Computed values

TaLaN2O in Fmmm, (110) slab, 11.2 Å slab
functional: DFT-PBEsol
calculated band gap: 1.19 eV
measured: bulk TaLaN2O (perovskite): optical gap 2.0 eV (powder, 298 K, diffuse reflectance onset)